First-principles data

DFT (r2SCAN) gives a Zn atom (bonded to 3 O and 1 H; to 4 O without the defect; 1.89 Å from the defect) at an O vacancy holding one H (charge +1; as H on metal; the missing O was bonded to 1 In, 2 Ga and 1 Zn; nearest metals Ga at 2.0 Å, Ga at 2.0 Å, Zn at 2.1 Å, In at 2.4 Å and Zn at 3.7 Å) in a-InGaZnO4 at a low density of 5.24 g/cm³ (remark: such values missed their lab check; a learned potential made the glass; the structure isn't a minimum in HSE06) a nuclear quadrupole coupling constant C_Q of ⁶⁷Zn of -33.5 MHz and a quadrupolar asymmetry parameter ηQ of 0.45.